Calculated properties

r2SCAN+rVV10 gives the reaction Ta-O + HCl → Ta-Cl + H-O of one molecule with one Ta-O bond in amorphous Ta2O5 network (prior to gas exposure, at one typical 1.9 Å bond between the Ta to be attacked (bound to 6 O) and the leaving O (bound to 2 Ta, bond angle 141°)) (remark: a learned potential made the glass) a Bader charge on the attacked Ta atom of 2.90 e and a partial charge (Bader) on the leaving O of -1.15 e. HSE06 gives diffusion of the As(P)-V(P) complex in gallium(III) phosphide (GaP) (path: the lowest for long-range travel, charge +1) (remark: not checked against measurements) a lowest principal value of the migration dipole tensor, P_saddle − ⟨P_ground⟩ with the ground state averaged over its orientations (positive when it dilates the lattice) of -7.8 eV, a middle eigenvalue of ΔP = P_saddle − ⟨P_ground state⟩, with ⟨ ⟩ the average over orientations (positive for lattice expansion) of -0.9 eV and a largest eigenvalue of ΔPij = Pij(saddle) − ⟨Pij(ground state)⟩ averaged over orientations (positive for lattice expansion) of 16.0 eV. HSE06 on r2SCAN geometries predicts that an O atom (bonded to 3 Ga; 3.69 Å from the defect) at interstitial H (charge +1; as a hydroxyl; nearest metals Ga at 2.4 Å, Ga at 2.7 Å, Ga at 3.1 Å, Ga at 3.3 Å and Ga at 3.3 Å) in amorphous form of Ga2O3 (remark: such values missed their lab check; a learned potential made the glass) has a ¹⁷O quadrupolar coupling constant C_Q of 5.03 MHz. RPBE//rev-vdW-DF2 predicts that Al(N(CH3)2)3 adsorbed on Al/Ni-terminated NiAl(110) precovered with 2.4 acac per nm² (1.64 nm² cell, acac: acetylacetonate) (remark: the same calculation in rev-vdW-DF2 missed its lab check on clean surfaces) has an energy of adsorption (negative = exothermic) of 3.83 eV and an adsorption energy difference from the bare surface (positive if weaker) of 4.58 eV. r2SCAN predicts that a Ga atom (bonded to 4 O; 3.72 Å from the defect) at an O vacancy (charge +2; the missing O was bonded to 1 In, 1 Ga and 2 Zn; nearest metals Ga at 1.9 Å, Zn at 2.3 Å, Zn at 2.3 Å, In at 2.8 Å and Zn at 3.4 Å) in a-InGaZnO (In:Ga:Zn = 1:3:2) (remark: such values missed their lab check; a learned potential made the glass) has a ⁷¹Ga quadrupolar coupling constant C_Q of 6.9 MHz and a quadrupolar asymmetry parameter ηQ of 0.61. r2SCAN + T-matrix and Boltzmann transport predicts that Pt(Zn) in zinc(II) oxide (ZnO) (1×10²⁰ defects per cm³ in the -1 charge state, 1 unpaired spin each, Pt displaced from the lattice site, without phonon-carrier scattering) (remark: this method missed its lab check on dopants that give free carriers; the defect's scattering is probably a little low; leaves out scattering by the defect's spin or reorientation) has an average phonon-defect scattering rate at 1.5 THz of 29 ns⁻¹, an average phonon-defect scattering rate at 2 THz of 100 ns⁻¹, an average phonon-defect scattering rate at 3 THz of 80 ns⁻¹ and an average phonon-defect scattering rate at 4 THz of 75 ns⁻¹. r2SCAN ΔSCF on r2SCAN+rVV10 geometries gives a surface Ti atom (bonded to 5 O, and to O of the adsorbate; 1.6 Å below the adsorbate-free surface's top heavy atom) beside the adsorbed product of the step O-Ti(C5Me5)(OMe)2* + H2O → O-Ti(C5Me5)(OH)(OMe)* + MeOH (earlier: Ti(C5Me5)(OMe)3 binds at O-H and loses OMe as MeOH) on hydroxylated anatase TiO2(001), with 4.7 terminal OH per nm² (coverage 0.78 per nm²) (remark: its lab check passed, but had no case like this; the real surface's full reconstruction is left out; the product may have lower forms; less sure, as electrons probably drifted into a level that the hole pulls down; less sure for a transition metal in a compound) a titanium 2p3/2 core-electron binding energy shift (ΔCEBE) from the same level in the substrate of 0.00 eV and a Ti 2p3/2 final-state shift vs. the substrate line of 0.02 eV. r2SCAN+rVV10 predicts that the band of the Al-O stretch of OH bonded to two Al (3 modes per cell) at the reacting site after the step O-SiMe3* + Al2Me6 → O-Al2Me5* + SiMe4 (earlier: SiMe3(NMe2) binds at O-H and loses NMe2 as HNMe2) on hydroxylated α-Al2O3(0001) surface with 15.3 bridging OH groups per nm² (supercell cross-section 1.4 nm²) (remark: not checked against measurements; the product may have lower forms; less sure, as it couples to atoms that were held) has an integrated IR absorption intensity per cell, polarised along the surface normal of 61 km/mol. r2SCAN predicts that wurtzite-type Zn0.67Mg0.33O with calcium substituted on 16.7% of the cation sites (cell and ions relaxed to zero stress, single Zn24Mg16Ca8O48 SQS cell) (remark: not checked against measurements) has an a-axis length of 3.349 Å and a unit-cell parameter c of 5.174 Å. r2SCAN gives an In atom (bonded to 5 O; to 6 O without the defect; 3.90 Å from the defect) at interstitial H (charge -1; as a hydroxyl; nearest metals In at 2.6 Å, In at 2.7 Å, In at 2.7 Å, In at 2.8 Å and In at 2.9 Å) in amorphous form of In2O3 (remark: not checked against measurements; a learned potential made the glass; it may ionize in a larger cell; metals trap two of the electrons, and in HSE06 such forms are almost never as stable as charge +1; includes a lasting rearrangement of the glass; without the cell's charged background, about 0.2 eV higher per unit of positive charge; with the core hole its sign may differ) an initial-state contribution to the In 1s binding energy shift from the average over In atoms in the defect-free film of -0.02 eV and an In 1s BE shift (initial state only, same atom, defective minus pristine) of 0.38 eV. RPBE//rev-vdW-DF2 predicts that the reaction Ta(NH2)Cp(CO)2* → TaCp(NH)(CO)2* + H* on N-terminated ε-TaN(10-11) (remark: this method puts whole depositions too far uphill) has an energy of reaction with all species adsorbed separately of -0.94 eV. HSE06 on r2SCAN geometries predicts that Sc on Si's site at the C core of the Lomer edge dislocation in SiC in F-43m (Burgers vector 1/2⟨110⟩, line along ⟨110⟩, glide plane (001), core structure: 5/7 ring, one defect per 12.3 Å of line) (remark: the same calculation in r2SCAN missed its lab check in Si; the crystal between the cell's cores is strongly sheared) has an Eb to the dislocation (Eb > 0 attractive), EF − E_VBM = 0.34 eV of 2.52 eV and an Eb to the dislocation (Eb > 0 attractive), EF − E_VBM = 2.18 eV of 2.74 eV. HSE06 on r2SCAN geometries predicts that Se-substituted In2O3 (Ia-3, 3.12% of In atoms replaced, dopant density 9.5×10²⁰ cm⁻³) (dopants: neutral and periodic, site neighbors: 6 O, lattice: undoped r2SCAN, site symmetry: 1, SOC: off) (remark: this method missed its lab check; another form is close in energy, and other methods may prefer it) has a rigid-band blue shift of the absorption edge of the undoped host at the same electron density of 1.213 eV, a rigid-band conductivity effective mass of the pure host at the same free-electron density of 0.375 m0 and a rigid-band unscreened plasma energy of the pristine host at equal electron density of 1.87 eV. rev-vdW-DF2 gives the band of the N-C stretch of CH2 bonded to C and N (mixed with the rock of CH3 bonded to N; the higher in wavenumber of 2 such; one mode per cell) at the reacting site after the step Ge-H* + Hf(NEtMe)4 → Ge-Hf(NEtMe)3* + HNEtMe on Ge(100)-(2×1), with one H on each dimer atom (1.3 nm² cell) (remark: not checked against measurements; the product may have lower forms) an integrated IR absorption intensity per cell, polarised along the surface normal of 14 km/mol. rev-vdW-DF2 predicts that the Langmuir–Hinshelwood step SiH4* + F* → SiH3* + HF* on F-precovered (15.7 F per nm²), Si-terminated TaSi2(10-12) (cell cross-section 1.53 nm^2) (remark: the layer has a lower arrangement that the search missed; the surface itself rearranges; the layer rearranges into a lower form than its reference; the search may have missed a lower arrangement of the layer; may include a further rebuilding of the surface; a lower path, on which other bonds change too, may exist) has a length of the breaking Si-H bond in the transition state of 2.07 Å, a d(H–F) at the transition state for the incipient bond of 1.06 Å, a ν_imag of the transition state (magnitude, slab frozen) of 139 cm-1, a q_Bader(ads) at the TS of -0.07 e and an E_ZPE(TS) − E_ZPE(IS) of -0.02 eV. r2SCAN+rVV10 predicts that the band of the bend of OH bonded to Si (the 2nd highest in wavenumber of 3 such; one mode per cell) at the reacting site after the step O-H* + SiMe3(NC4H8) → O-SiMe2(NC4H8)* + CH4 on amorphous SiO2 with 4.1 OH/nm² (supercell cross-section 1.5 nm²) (remark: one small patch, and a learned potential made the glass; the product may have lower forms) has a relative weight of the specified vibration in the band of 58 %. HSE06 ΔSCF on r2SCAN geometries gives S(O) in monoclinic hafnium dioxide in P2_1/c (charge +4, on the O site with 3 Hf at 2.04 to 2.14 Å, atom: O with 1 S at 1.63 Å and 3 Hf at 2.21 to 2.40 Å, 1.6 Å from the defect) (remark: such values missed their lab check; metastable, as the same atoms form a lower defect) an O 1s BE shift referenced to the same crystallographic site in the pristine host of 3.44 eV and a ΔEB(O 1s) relative to the perfect-crystal O site average of 3.18 eV. RPBE ΔSCF on r2SCAN+rVV10 geometries predicts that a Cl atom (in Cl2Si; bonded to Si, and to Rh of the surface) of reacted SiHCl3 (split into Cl2Si (on Rh), H (on Rh) and Cl (on Rh)) on pristine Rh(111) (θ = 1.01 nm⁻²) (remark: not checked against measurements; other products may be lower) has a Cl 2p3/2 binding energy shift relative to Cl bonded to Si in gas-phase SiHCl3 (work function of the adsorbate-free surface added) of -2.73 eV. ωB97X-D3(BJ) predicts that the gas-phase protonolysis TS for Ta(CH3)3Cl2 + CH3SH → Ta(CH3S)(CH3)3Cl + HCl (on the singlet potential energy surface) has a r_H–Cl (forming bond) of 1.38 Å and a Mayer bond order of the forming H-Cl bond of 0.70. binary-encounter-Bethe (BEB) theory on G0W0 levels//ωB97X-D3(BJ) gives gaseous Si(OMe)3 (name: trimethoxosilicon) (remark: not checked against measurements) a Maxwellian electron-impact ionization rate coefficient at Te = 2 eV of 4.2e-16 m³/s, a Maxwellian electron-impact ionization rate coefficient at Te = 3 eV of 3.1e-15 m³/s, a Maxwellian electron-impact ionization rate coefficient at Te = 5 eV of 2e-14 m³/s and a Maxwellian electron-impact ionization rate coefficient at Te = 10 eV of 1.1e-13 m³/s. HSE06-D3//r2SCAN+rVV10 gives PH3 on an initially clean (110) surface of InAs (non-dissociative adsorption, θ = 0.64 nm⁻²) (remark: the same calculation in r2SCAN+rVV10 missed its lab check) an adsorption energy, defined as E(adsorbate/surface) − E(surface) − E(free adsorbate) of -0.83 eV. PBE0-D3(BJ)/SMD//B3LYP-D4 predicts that the cleavage of the Si–O bond by H3PO4 in water for the Si(OH)3-OSiH3 cluster model of SiO2 (4 extra explicit H2O, [etchant] = 1 M, associative pathway) (remark: this method missed its lab check) has a Gibbs energy of activation at 25 °C taken as the largest increase from the reactants or any preceding minimum of 62.1 kJ mol⁻¹ and a per-bond log10 TST rate (rate in s⁻¹) for 1 M etchant at T = 25 °C of 1.9. r2SCAN on r2SCAN+rVV10 geometries gives 2H-MoS2 (P63/mmc) with Cl on 2.08% of the S sites (7.7×10²⁰ cm⁻³) (bulk layered crystal, periodic array of neutral dopants, at the undoped r2SCAN+rVV10 lattice, site symmetry m, no spin-orbit coupling) (remark: not checked against measurements; another form is close in energy, and other methods may prefer it) a mag. moment/dopant of 1 Bohr magnetons, an atom-resolved magnetic moment M(Cl) of 0.07 Bohr magnetons and a moment carried by the atoms neighbouring chlorine of 0.84 Bohr magnetons. r2SCAN+rVV10 gives the reaction O(surface) + 2 HF(g) → 2 F(surface) + H2O(g) on rearranged form of fluorinated hexagonal La2O3(0001), with F, after replacing 2.5 O per nm² by 2 F each (1.20 nm² cell) (remark: not checked against measurements; a rebuilt layer, which a real surface needn't reach) an average reaction energy from zero to this coverage of -2.36 eV and an interval-averaged reaction energy (coverage from 1.7/nm² to the current coverage) of -2.74 eV. LAK on r2SCAN geometries predicts that an O atom (bonded to 4 In; 3.04 Å from the defect) at an O vacancy holding one H (charge +1; as H on metal; the missing O was bonded to 2 In and 1 Ga; nearest metals Ga at 2.0 Å, In at 2.3 Å, In at 2.7 Å, Zn at 3.7 Å and Ga at 3.8 Å) in a-InGaZnO (In:Ga:Zn = 10:1:1) (remark: such values missed their lab check; a learned potential made the glass) has a ¹⁷O quadrupolar coupling constant C_Q of -3.45 MHz. harmonic transition-state theory on RPBE//rev-vdW-DF2 gives the surface reaction NHN_ads → N2_ads + H_ads on single-crystal Ir(100) a log10 of the forward rate constant in s⁻¹ at 200 °C of 4.4, a log10 of the forward rate constant in s⁻¹ at 300 °C of 6.0, a log10 of the forward rate constant in s⁻¹ at 400 °C of 7.2 and a log10 of the backward rate constant in site⁻¹ s⁻¹ at 300 °C and unit coverages of -3.9. ωB97X-D3(BJ) predicts that the gas-phase ligand exchange Ti(CH3)Cl3 + Zn(C2H5)2 → Ti(C2H5)(CH3)Cl2 + Zn(C2H5)Cl has a r(Ti–C) for the bond formed in the first product of 2.02 Å, a first-product Mayer bond order for the newly created Ti–C bond of 1.12, a charge on Ti in the first product from Hirshfeld population analysis of 0.47 e, a Zn-Cl distance (new bond, second product) of 2.11 Å, a MBO of the newly formed Zn–Cl bond in product 2 of 1.02 and a Zn Hirshfeld charge (product 2) of 0.50 e. r2SCAN gives an O atom (bonded to 2 In and 2 Zn; to 1 In and 3 Zn without the defect; 2.72 Å from the defect) at an O vacancy with one H 3.9 Å away (charge -1; as H on metal; the missing O was bonded to 1 In and 3 Zn; the metals nearest to the vacant site are In at 1.7 Å, Zn at 1.8 Å, In at 2.4 Å, In at 2.5 Å and Zn at 3.2 Å) in amorphous In-Zn oxide (In:Zn = 1:2) (remark: such values missed their lab check; a learned potential made the glass; it may ionize in a larger cell; metals trap two of the electrons, and in HSE06 such forms are almost never as stable as charge +1; includes a lasting rearrangement of the glass; the sign means little, as η is near 1) a ¹⁷O quadrupolar coupling constant C_Q of 2.06 MHz and a quadrupolar asymmetry parameter ηQ of 0.94. PW6B95-D3(BJ) on a saddle from the learned potential OrbMol-v2 gives the gas-phase oxidative addition Ru(PhEt) + HF → RuH(PhEt)F (PhEt: ethylbenzene) (remark: not checked against measurements; DFT didn't confirm this saddle) a singlet transition-state energy without ZPE relative to the free reactants of 35.7 kJ mol⁻¹. rev-vdW-DF2//r2SCAN+rVV10 predicts that the reaction GeCl3* + H* → GeCl2* + HCl(g) (elimination from an adsorbed fragment; the group's Cl leaves with the other site's H) at the two atoms of one dimer (Si-GeCl3 and Si-H) on (2×1)-reconstructed Si(001) slab with the remaining surface sites capped by H atoms (slab area 2.36 nm² per cell) (remark: not checked against measurements; the saddle may be that of another motion) has a reaction barrier of 2.44 eV. r2SCAN gives a H(i)-V(N) pair in boron nitride (BN) in F-43m (charge 0, C3v symmetry, local vibrational mode: the only one, mainly a stretch of B-H) a mode kinetic energy fraction on the defect H of 0.93, a squared amplitude of the normalized mass-weighted eigenvector on a B atom 1.10 Å from the defect H of 0.07 and an angle between ⟨111⟩ and the displacement of the defect H atom of 0 degrees. r2SCAN predicts that a Ga atom (bonded to 4 O; 3.36 Å from the defect) at interstitial H (charge -1; as a hydroxyl; nearest metals Ga at 2.2 Å, Zn at 2.5 Å, Ga at 2.5 Å, Ga at 2.7 Å and Ga at 3.1 Å) in amorphous ternary oxide containing gallium and zinc in a mole ratio of 5 to 1 (remark: not checked against measurements; a learned potential made the glass; metals trap two of the electrons; includes a lasting rearrangement of the glass; without the cell's charged background, about 0.2 eV higher per unit of positive charge; with the core hole its sign may differ) has an initial-state contribution to the Ga 1s binding energy shift from the average over Ga atoms in the defect-free film of -0.17 eV and a Ga 1s BE shift (initial state only, same atom, defective minus pristine) of -0.14 eV.